When MoSrF<sub>6</sub> [No. 87] (-2% axial strain in the [110] direction) is calculated with r²SCAN, the unit-cell parameter c is 8.745 Å, the ρ is 3.065 g/cc and the average nearest-neighbor distance is 2.008 Å.
When HfTiGe4 [Amm2] (+2.4% biaxial strain in the (001) plane) is calculated with r²SCAN, the distance from titanium to the furthest atom in its first coordination sphere is 3.012 Å and the out-of-plane strain normal to (001) is -1.920 %.